Computed values

ωB97M-V/C-PCM//B3LYP-D4 run on Ge–Si bond oxidation in Ge(GeH₃)₂(OH)-SiH₃ (SiGe model cluster) by aqueous HO₂⁻, 3 further explicit waters, etchant at 1 mol/L, multistep oxidation (remark: this method missed its lab check; the change with temperature is unreliable; a lower path may exist; ωB97M-V's barriers for Ge and SiGe are far above those from measured etch rates) finished: log10(k_Eyring/s⁻¹) per bond at 80 °C with 1 mol/L etchant = 7.2
r2SCAN-D4/SMD//B3LYP-D4 run on In–O bond cleavage in In(OH)₂(H₂O)-OIn(OH)₂(H₂O) (a cluster model of In₂O₃) by HF together with H₃O⁺ in aqueous solution, 3 further explicit waters, etchant at 1 mol/L, its parts already together, a path on which the metal first binds the new group (remark: this method missed its lab check; the change with temperature is unreliable; the metal has fewer neighbors than in many solids, so may react far more easily than its film; the metal may hold too few waters; ωB97M-V's barriers on metals are below measured ones; forms with a further bridge, which can be much lower, were left out) finished: log₁₀(k_TST/s⁻¹) per bond (80 °C, [preassociated etchant] = 1 M) = 3.3